Relaxed structures from a DFT study of CH3CH(CH3)NCHCNC(CH3)CH3 adsorbed on Co/Si-terminated CoSi2(110)

They can include metastable forms and reference structures, such as a clean host or a free molecule. Learned potentials proposed many of the starting structures, and made any amorphous part.

A slab (C8Co40H14N2Si80), relaxed in rev-vdW-DF2 with the first 72 atoms held:
144
Lattice="13.1029 0 0 -4.3676 12.3535 0 0 0 25" pbc="T T F"
Co 0 0 6
Co 6.551 0 6
Si 2.184 0.772 6
Si 8.735 0.772 6
Si 0 2.316 6
Si 6.551 2.316 6
Co 2.184 3.088 6
Co 8.735 3.088 6
Si 4.368 3.861 6
Si 10.919 3.861 6
Si 2.184 5.405 6
Si 8.735 5.405 6
Co -2.184 6.177 6
Co 4.368 6.177 6
Si 0 6.949 6
Si 6.551 6.949 6
Si -2.184 8.493 6
Si 4.368 8.493 6
Co 0 9.265 6
Co 6.552 9.265 6
Si 2.184 10.037 6
Si 8.735 10.037 6
Si 0 11.581 6
Si 6.551 11.581 6
Co 3.276 0 7.891
Co 9.827 0 7.891
Si 5.46 0.772 7.891
Si 12.011 0.772 7.891
Si 3.276 2.316 7.891
Si 9.827 2.316 7.891
Co -1.092 3.088 7.891
Co 5.459 3.088 7.891
Si 1.092 3.861 7.891
Si 7.643 3.861 7.891
Si -1.092 5.405 7.891
Si 5.46 5.405 7.891
Co 1.092 6.177 7.891
Co 7.643 6.177 7.891
Si 3.276 6.949 7.891
Si 9.827 6.949 7.891
Si 1.092 8.493 7.891
Si 7.643 8.493 7.891
Co -3.276 9.265 7.891
Co 3.276 9.265 7.891
Si -1.092 10.037 7.891
Si 5.46 10.037 7.891
Si -3.276 11.581 7.891
Si 3.276 11.581 7.891
Co 0 0 9.783
Co 6.551 0 9.783
Si 2.184 0.772 9.783
Si 8.735 0.772 9.783
Si 0 2.316 9.783
Si 6.551 2.316 9.783
Co 2.184 3.088 9.783
Co 8.735 3.088 9.783
Si 4.368 3.861 9.783
Si 10.919 3.861 9.783
Si 2.184 5.405 9.783
Si 8.735 5.405 9.783
Co -2.184 6.177 9.783
Co 4.368 6.177 9.783
Si 0 6.949 9.783
Si 6.551 6.949 9.783
Si -2.184 8.493 9.783
Si 4.368 8.493 9.783
Co 0 9.265 9.783
Co 6.552 9.265 9.783
Si 2.184 10.037 9.783
Si 8.735 10.037 9.783
Si 0 11.581 9.783
Si 6.551 11.581 9.783
Co 3.271 0.001 11.616
Co 9.808 0.025 11.603
Si 3.297 2.308 11.639
Co 5.451 3.111 11.621
Co 7.629 6.19 11.63
Co -3.244 9.248 11.607
Si 12.002 0.725 11.689
Si 5.458 0.789 11.693
Si 9.777 2.324 11.707
Co 12 3.055 11.697
Si 1.075 3.809 11.68
Si 7.635 3.867 11.704
Si -1.103 5.396 11.709
Si 5.451 5.431 11.705
Si 9.819 6.945 11.666
Si 3.288 6.951 11.703
Si 1.104 8.481 11.708
Si 7.677 8.503 11.669
Si -1.088 10.045 11.659
Si 5.511 10.084 11.688
Si -3.282 11.555 11.682
Si 3.264 11.628 11.7
Co 1.09 6.15 11.764
Co 3.333 9.271 11.758
Si 2.095 10.166 13.427
Si 0.072 2.14 13.479
Co 2.225 2.943 13.487
Si 10.8 3.87 13.464
Si 2.287 5.223 13.462
Co 10.808 6.149 13.51
Co -0.021 9.355 13.49
Co 6.781 9.451 13.519
Co 6.539 0.099 13.583
Si 2.141 0.632 13.576
Si 8.76 0.764 13.552
Si 6.432 2.415 13.584
Co 8.656 3.078 13.598
Si 4.396 3.897 13.594
Si 8.629 5.418 13.576
Co 4.409 6.283 13.599
Si -0.093 6.994 13.621
Si 6.62 7.055 13.572
Si -2.157 8.466 13.584
Si 4.606 8.605 13.604
Si -0.03 11.663 13.573
Si 6.409 11.719 13.581
Co 8.661 12.166 13.57
Si 9.023 9.897 13.658
N 2.028 6.101 15.027
C 3.196 6.781 15.014
H 0.084 4.389 15.39
C 0.673 6.496 15.426
N 4.132 8.905 15.391
H 4.808 10.844 15.548
C 3.482 7.866 15.89
C -0.019 5.276 16.031
H 1.042 8.591 15.981
H -1.093 5.472 16.175
H 6.613 9.327 16.337
C 4.553 10.033 16.252
C 0.564 7.68 16.376
H -0.502 7.911 16.527
H 2.522 10.749 16.569
H 3.179 7.866 16.941
H 0.434 5.04 17.011
C 5.816 9.653 17.025
C 3.428 10.531 17.155
H 0.994 7.44 17.365
H 6.184 10.521 17.59
H 3.748 11.463 17.642
H 5.612 8.833 17.732
H 3.177 9.811 17.949

A slab (C8Co40H14N2Si80), relaxed in rev-vdW-DF2 with the first 72 atoms held:
144
Lattice="13.1029 0 0 -4.3676 12.3535 0 0 0 25" pbc="T T F"
Co 0 0 6
Co 6.551 0 6
Si 2.184 0.772 6
Si 8.735 0.772 6
Si 0 2.316 6
Si 6.551 2.316 6
Co 2.184 3.088 6
Co 8.735 3.088 6
Si 4.368 3.861 6
Si 10.919 3.861 6
Si 2.184 5.405 6
Si 8.735 5.405 6
Co -2.184 6.177 6
Co 4.368 6.177 6
Si 0 6.949 6
Si 6.551 6.949 6
Si -2.184 8.493 6
Si 4.368 8.493 6
Co 0 9.265 6
Co 6.552 9.265 6
Si 2.184 10.037 6
Si 8.735 10.037 6
Si 0 11.581 6
Si 6.551 11.581 6
Co 3.276 0 7.891
Co 9.827 0 7.891
Si 5.46 0.772 7.891
Si 12.011 0.772 7.891
Si 3.276 2.316 7.891
Si 9.827 2.316 7.891
Co -1.092 3.088 7.891
Co 5.459 3.088 7.891
Si 1.092 3.861 7.891
Si 7.643 3.861 7.891
Si -1.092 5.405 7.891
Si 5.46 5.405 7.891
Co 1.092 6.177 7.891
Co 7.643 6.177 7.891
Si 3.276 6.949 7.891
Si 9.827 6.949 7.891
Si 1.092 8.493 7.891
Si 7.643 8.493 7.891
Co -3.276 9.265 7.891
Co 3.276 9.265 7.891
Si -1.092 10.037 7.891
Si 5.46 10.037 7.891
Si -3.276 11.581 7.891
Si 3.276 11.581 7.891
Co 0 0 9.783
Co 6.551 0 9.783
Si 2.184 0.772 9.783
Si 8.735 0.772 9.783
Si 0 2.316 9.783
Si 6.551 2.316 9.783
Co 2.184 3.088 9.783
Co 8.735 3.088 9.783
Si 4.368 3.861 9.783
Si 10.919 3.861 9.783
Si 2.184 5.405 9.783
Si 8.735 5.405 9.783
Co -2.184 6.177 9.783
Co 4.368 6.177 9.783
Si 0 6.949 9.783
Si 6.551 6.949 9.783
Si -2.184 8.493 9.783
Si 4.368 8.493 9.783
Co 0 9.265 9.783
Co 6.552 9.265 9.783
Si 2.184 10.037 9.783
Si 8.735 10.037 9.783
Si 0 11.581 9.783
Si 6.551 11.581 9.783
Co 3.264 0.002 11.637
Co 9.86 0 11.631
Co -1.082 3.081 11.624
Co 5.458 3.081 11.622
Co 1.087 6.224 11.618
Co 3.256 9.271 11.645
Si 5.486 0.766 11.695
Si 12.055 0.768 11.72
Si 9.822 2.317 11.706
Si 3.266 2.354 11.689
Si 7.652 3.825 11.709
Si 1.112 3.898 11.681
Si -1.082 5.392 11.656
Si 5.425 5.399 11.707
Co 7.621 6.149 11.658
Si 3.284 6.943 11.699
Si 9.803 6.908 11.655
Si 1.054 8.549 11.739
Si 7.619 8.464 11.668
Si -1.071 10.046 11.726
Si 5.45 10.035 11.671
Si -3.308 11.621 11.748
Si 3.285 11.602 11.7
Co -3.26 9.263 11.789
Si 2.282 0.887 13.525
Si 0.015 2.427 13.523
Si 8.766 5.363 13.507
Co 10.933 6.107 13.492
Si 0.014 6.951 13.524
Si 6.51 6.96 13.517
Si 4.333 8.471 13.536
Co 6.504 9.259 13.522
Si 2.185 10.051 13.532
Si 6.555 11.573 13.548
Si 0.023 11.715 13.548
Co 6.595 0.036 13.584
Si 8.818 0.713 13.566
Si 6.502 2.357 13.558
Co 8.723 3.031 13.592
Co 2.209 3.185 13.57
Si 4.44 3.827 13.561
Si 10.921 3.804 13.554
Si 2.096 5.496 13.57
Co 4.325 6.146 13.591
Si -2.161 8.342 13.554
Si 8.648 9.998 13.565
Co 0.044 0.149 13.682
Co -0.011 9.381 13.674
N -1.638 9.161 15.11
C -3.568 10.667 15.113
N -4.179 11.88 15.516
C -2.333 10.31 15.558
H -0.776 7.395 15.817
H 12.385 1.832 16.168
C -1.183 8.309 16.278
H -1.828 10.906 16.327
H 0.782 9.234 16.39
H 9.917 7.501 16.553
C 8.449 12.142 16.692
H 11.048 0.949 16.943
C 12.143 1.095 16.944
C -0.056 8.978 17.057
C -2.359 7.901 17.16
H 8.662 10.132 17.451
H -0.386 9.892 17.573
H 0.317 8.281 17.822
H -2.733 8.744 17.758
C 8.483 11.15 17.815
H 12.417 1.488 17.934
H -2.033 7.112 17.855
H 7.528 11.184 18.36
H -3.831 11.409 18.541

A slab (C8Co40H14N2Si80), relaxed in rev-vdW-DF2 with the first 72 atoms held:
144
Lattice="13.1029 0 0 -4.3676 12.3535 0 0 0 25" pbc="T T F"
Co 0 0 6
Co 6.551 0 6
Si 2.184 0.772 6
Si 8.735 0.772 6
Si 0 2.316 6
Si 6.551 2.316 6
Co 2.184 3.088 6
Co 8.735 3.088 6
Si 4.368 3.861 6
Si 10.919 3.861 6
Si 2.184 5.405 6
Si 8.735 5.405 6
Co -2.184 6.177 6
Co 4.368 6.177 6
Si 0 6.949 6
Si 6.551 6.949 6
Si -2.184 8.493 6
Si 4.368 8.493 6
Co 0 9.265 6
Co 6.552 9.265 6
Si 2.184 10.037 6
Si 8.735 10.037 6
Si 0 11.581 6
Si 6.551 11.581 6
Co 3.276 0 7.891
Co 9.827 0 7.891
Si 5.46 0.772 7.891
Si 12.011 0.772 7.891
Si 3.276 2.316 7.891
Si 9.827 2.316 7.891
Co -1.092 3.088 7.891
Co 5.459 3.088 7.891
Si 1.092 3.861 7.891
Si 7.643 3.861 7.891
Si -1.092 5.405 7.891
Si 5.46 5.405 7.891
Co 1.092 6.177 7.891
Co 7.643 6.177 7.891
Si 3.276 6.949 7.891
Si 9.827 6.949 7.891
Si 1.092 8.493 7.891
Si 7.643 8.493 7.891
Co -3.276 9.265 7.891
Co 3.276 9.265 7.891
Si -1.092 10.037 7.891
Si 5.46 10.037 7.891
Si -3.276 11.581 7.891
Si 3.276 11.581 7.891
Co 0 0 9.783
Co 6.551 0 9.783
Si 2.184 0.772 9.783
Si 8.735 0.772 9.783
Si 0 2.316 9.783
Si 6.551 2.316 9.783
Co 2.184 3.088 9.783
Co 8.735 3.088 9.783
Si 4.368 3.861 9.783
Si 10.919 3.861 9.783
Si 2.184 5.405 9.783
Si 8.735 5.405 9.783
Co -2.184 6.177 9.783
Co 4.368 6.177 9.783
Si 0 6.949 9.783
Si 6.551 6.949 9.783
Si -2.184 8.493 9.783
Si 4.368 8.493 9.783
Co 0 9.265 9.783
Co 6.552 9.265 9.783
Si 2.184 10.037 9.783
Si 8.735 10.037 9.783
Si 0 11.581 9.783
Si 6.551 11.581 9.783
Si 5.432 0.784 11.642
Co -1.084 3.102 11.628
Co 5.446 3.078 11.619
Si 7.617 3.871 11.649
Co 1.08 6.173 11.634
Co 7.65 6.174 11.6
Co -3.259 9.265 11.628
Co -1.103 12.348 11.612
Si 12.021 0.794 11.699
Si 3.25 2.319 11.709
Si 9.83 2.353 11.703
Si 1.104 3.847 11.712
Si -1.112 5.42 11.712
Si 5.458 5.388 11.666
Si 3.257 6.909 11.668
Si 9.841 6.942 11.704
Si 1.081 8.494 11.706
Si 7.662 8.489 11.672
Si -1.076 10.029 11.705
Si 5.509 10.019 11.739
Si -3.282 11.577 11.683
Si 3.261 11.601 11.712
Co 9.813 0.021 11.751
Co 3.316 9.262 11.788
Co 0.053 0.014 13.529
Co 6.429 0.071 13.506
Si 2.234 0.746 13.549
Si 8.573 0.951 13.503
Co 8.698 3.245 13.495
Si 10.953 3.87 13.532
Co 4.356 6.101 13.516
Si 6.565 6.833 13.517
Si 0.033 6.923 13.545
Si 4.438 8.359 13.544
Si -2.241 8.514 13.549
Si 2.061 10.142 13.473
Si 6.67 11.47 13.503
Si -0.06 2.333 13.577
Si 6.498 2.396 13.594
Co 2.163 3.066 13.594
Si 4.376 3.794 13.557
Si 2.163 5.399 13.55
Si 8.703 5.536 13.578
Co -2.181 6.203 13.599
Co 6.659 9.141 13.595
Co -0.04 9.24 13.593
Si 8.772 10.02 13.57
Si -0.089 11.589 13.575
C 5.484 11.547 14.975
N 5.169 9.157 15.069
N 9.331 0.498 15.208
C 4.812 10.476 15.441
H 8.393 2.895 15.694
H 5.491 7.249 15.843
H 3.965 10.594 16.128
C 9.552 1.161 16.307
C 5.289 8.246 16.27
H 3.137 7.921 16.393
C 9.058 2.548 16.505
H 7.397 8.702 16.52
H 9.916 3.238 16.579
H 6.704 12.177 17.041
C 3.985 8.146 17.059
C 6.48 8.658 17.127
C 10.341 0.55 17.423
H 8.506 2.611 17.458
H 3.759 9.063 17.625
H 6.32 9.646 17.587
H 4.069 7.325 17.786
H 6.628 7.927 17.935
H 10.852 1.336 17.994
H 9.671 0.018 18.119

A slab (C8Co40H14N2Si80), relaxed in rev-vdW-DF2 with the first 72 atoms held:
144
Lattice="13.1029 0 0 -4.3676 12.3535 0 0 0 25" pbc="T T F"
Co 0 0 6
Co 6.551 0 6
Si 2.184 0.772 6
Si 8.735 0.772 6
Si 0 2.316 6
Si 6.551 2.316 6
Co 2.184 3.088 6
Co 8.735 3.088 6
Si 4.368 3.861 6
Si 10.919 3.861 6
Si 2.184 5.405 6
Si 8.735 5.405 6
Co -2.184 6.177 6
Co 4.368 6.177 6
Si 0 6.949 6
Si 6.551 6.949 6
Si -2.184 8.493 6
Si 4.368 8.493 6
Co 0 9.265 6
Co 6.552 9.265 6
Si 2.184 10.037 6
Si 8.735 10.037 6
Si 0 11.581 6
Si 6.551 11.581 6
Co 3.276 0 7.891
Co 9.827 0 7.891
Si 5.46 0.772 7.891
Si 12.011 0.772 7.891
Si 3.276 2.316 7.891
Si 9.827 2.316 7.891
Co -1.092 3.088 7.891
Co 5.459 3.088 7.891
Si 1.092 3.861 7.891
Si 7.643 3.861 7.891
Si -1.092 5.405 7.891
Si 5.46 5.405 7.891
Co 1.092 6.177 7.891
Co 7.643 6.177 7.891
Si 3.276 6.949 7.891
Si 9.827 6.949 7.891
Si 1.092 8.493 7.891
Si 7.643 8.493 7.891
Co -3.276 9.265 7.891
Co 3.276 9.265 7.891
Si -1.092 10.037 7.891
Si 5.46 10.037 7.891
Si -3.276 11.581 7.891
Si 3.276 11.581 7.891
Co 0 0 9.783
Co 6.551 0 9.783
Si 2.184 0.772 9.783
Si 8.735 0.772 9.783
Si 0 2.316 9.783
Si 6.551 2.316 9.783
Co 2.184 3.088 9.783
Co 8.735 3.088 9.783
Si 4.368 3.861 9.783
Si 10.919 3.861 9.783
Si 2.184 5.405 9.783
Si 8.735 5.405 9.783
Co -2.184 6.177 9.783
Co 4.368 6.177 9.783
Si 0 6.949 9.783
Si 6.551 6.949 9.783
Si -2.184 8.493 9.783
Si 4.368 8.493 9.783
Co 0 9.265 9.783
Co 6.552 9.265 9.783
Si 2.184 10.037 9.783
Si 8.735 10.037 9.783
Si 0 11.581 9.783
Si 6.551 11.581 9.783
Co 5.466 3.128 11.629
Co 11.999 3.051 11.637
Si 1.06 3.872 11.643
Co 7.677 6.143 11.61
Co 1.108 6.187 11.634
Co 3.25 9.293 11.6
Co 5.473 12.331 11.623
Si 12.031 0.721 11.734
Si 5.487 0.81 11.698
Si 9.809 2.29 11.715
Si 3.296 2.384 11.673
Si 7.675 3.83 11.719
Si -1.075 5.387 11.679
Si 5.474 5.45 11.694
Si 9.849 6.915 11.719
Si 3.3 6.983 11.692
Si 7.614 8.435 11.68
Si 1.079 8.5 11.685
Co 9.806 9.263 11.7
Si -1.107 10.037 11.701
Si 5.443 10.017 11.685
Si -3.279 11.568 11.682
Si 3.268 11.61 11.71
Co 3.259 0.036 11.769
Si 2.127 0.972 13.522
Co 2.171 3.246 13.478
Si 4.38 3.997 13.523
Co -2.135 6.082 13.547
Si -2.164 8.425 13.531
Co 6.387 9.076 13.537
Co 0.022 9.26 13.534
Si 8.544 9.904 13.53
Si 0.136 11.54 13.462
Co 6.605 0.085 13.592
Si 8.865 0.678 13.587
Si -0.001 2.288 13.568
Si 6.474 2.404 13.558
Co 8.722 3.008 13.608
Si 10.938 3.764 13.574
Si 8.746 5.354 13.554
Si 2.264 5.558 13.578
Co 4.481 6.367 13.58
Si 6.743 6.796 13.608
Si 0.034 6.925 13.586
Si 4.136 8.639 13.63
Si 2.211 10.072 13.577
Si 6.501 11.478 13.578
Co 8.768 12.191 13.623
N 9.705 9.236 14.92
C -3.085 11.621 15
N 2.191 0.329 15.303
H 8.714 7.48 15.436
C -2.712 10.382 15.416
H 3.173 2.758 15.913
C 9.172 8.315 15.993
H 4.502 1.621 16.11
H -1.84 10.202 16.057
H -2.03 7.273 16.245
H 7.28 9.384 16.163
C 2.562 0.781 16.467
C 3.526 1.913 16.535
C 8.092 9.013 16.81
C 10.292 7.75 16.859
H 8.501 9.865 17.375
H 9.875 6.982 17.526
H 7.656 8.3 17.524
H -2.343 8.523 17.488
H 3.672 2.256 17.566
H -3.222 11.928 17.561
C 2.021 0.21 17.737
H -1.575 11.964 18.249
H 1.76 1.033 18.419
